Simulation summary

near-interface La_Si in the Si4O5N2/Si(001) system, d = 1.5 Å from interface 2 into a-Si4O5N2, first shell 1 N / 3 O by HSE06 (remark: one site in one model; this method missed its lab check) -> isotropic part of the 29Si hyperfine tensor at the atom with the largest spin, charge state 0 -456.1 MHz
interstitial H near the interface of SiO2 on the polar faces of 4H-SiC (model 3), 2.3 Å into the 4H-SiC from interface 2, the C face, (000-1), of 4H-SiC against SiO2, bonded to 1 C at charge +1, bonded to 3 Si at charge -1 by HSE06 (remark: one site in one model; this method missed its lab check) -> isotropic part of the 29Si hyperfine tensor at the atom with the largest spin, charge state 0 -443.1 MHz
Au on Si's site near the interface of pseudomorphic Si0.75Ge0.25 on Si(001), 2.0 Å into Si from interface 1, 4-fold Si-coordinated site by HSE06 (remark: one site in one model; this method missed its lab check) -> isotropic part of the 29Si hyperfine tensor at the atom with the largest spin, charge state 0 -123.6 MHz